r2SCAN predicts that orthorhombic Pb3SnS2Se2 in Pmmm (-3% axial strain in the [100] direction) has a ΔE vs. the undeformed cell of 4.845 meV/atom and an axial stress under uniaxial loading (tensile positive) of -1.869 GPa. GFN1-xTB (tight binding) gives monoclinic ordered Sn0.0625Si0.25Ge0.6875 in Pm ((010) plane strained biaxially by +1%) a ΔE vs. the undeformed cell of 1.869 meV/atom and a mean in-plane stress σ∥ (positive = tensile) of 1.251 GPa. rigid-ion Morse (force field) predicts that orthorhombic TiSnO4 in Pnc2 (-0.8% axial strain in the [010] direction) has a ΔE vs. the undeformed cell of 0.508 meV/atom and an axial stress under uniaxial loading (tensile positive) of -1.819 GPa. r2SCAN+D4 predicts that hexagonal Cu2InGaO4 in P-6m2 (-0.75% axial strain in the [0001] direction) has a ΔE vs. the undeformed cell of 0.753 meV/atom and an axial stress under uniaxial loading (tensile positive) of -2.632 GPa.